Q: What does r²SCAN+U give for FeCrO5P [Pnnm]?
A: The free energy of adsorbed OH is 0.43 eV, the overpotential of oxygen evolution is 0.32 V, the free energy of the step from OH to O is 1.52 eV and the distance from 1.6 eV of the free energy of the step from OH to O is 0.08 eV.